Crystal  Space group  Case  Theory  Remark  Result
MgCo2AsP  Cm  -  r²SCAN  doubtful: the cells may be in different spin or electronic states, so their differences needn't come from the stated change  energy relative to the ordered I4mm structure -4.518 meV per atom
tetragonal LaCu₂O₄ (lanthanum copper oxide)  #88  -  HISS  -  calculated E_gap 0.0 eV
trigonal Sr₆SbP₅  #157  in the Ca₆SbP₅ lattice  HSE06  -  calculated minimum direct band gap 1.700 eV
tetragonal Ta₄C₅ (tantalum carbide)  #87  -  r²SCAN  -  enthalpy of formation -0.3 eV/atom